Simulation summary

formula & space group & system & method & remark & m$_e$* [m_e] \\
\hline
SnCdTlKSe$_4$ & I222, #23 & - & PBEsol & doubtful & 0.44 \\
Al$_4$AgLi$_3$O$_8$ & R-3m, #166 & - & HSE06 & - & 0.69 \\
HgI & I4/mmm, #139 & under an applied pressure of 2 GPa & r²SCAN+D3(BJ) & doubtful & 0.18 \\
C$_8$H$_{18}$N$_2$Se$_4$ & C2/m, #12 & lattice fixed to that of C$_8$H$_{18}$N$_2$S$_4$ & LDA & - & 1.37 \\